Calculated properties

Calculations on NaScS2O8 [#12] with HSE06 hybrid DFT yield a calculated E<sub>g</sub>^dir of 6.18 eV. With HSE06 hybrid DFT, we obtain for Ba<sub>2</sub>Mn<sub>2</sub>OSe<sub>2</sub>F<sub>2</sub> [I4/mmm] a calculated band-gap energy of 2.66 eV. Calculations on LaYOs4 [F-43m] with r2SCAN meta-GGA yield a magnetization M of 0.00 μ_B/atom. With r2SCAN meta-GGA, we obtain for CeOsPN [P4/nmm] a volume per atom of 15.9 Å^3/atom.